Calculations on orthorhombic Pca2_1 HfO2 with Y and Si on 6.25% and 3.12% of the cation sites and compensating V_O on 1.56% of the O sites (stress-free, one quasi-random Hf29Y2SiO63 cell, uniform polarization reversal through the tetragonal structure) with r2SCAN+rVV10 yield an anion switching displacement relative to the cations (mean) of 0.492 Å and a path-averaged dynamical charge of the anion of -1.95 e.
With ωB97M-V//ωB97X-D3(BJ), we obtain for the gas-phase dissociative ionization e⁻ + WO2(OH)2 → WO(OH)2 + O⁺ + 2 e⁻ (remark: not checked against measurements) a thermochemical threshold E_th(0 K) of 20.61 eV.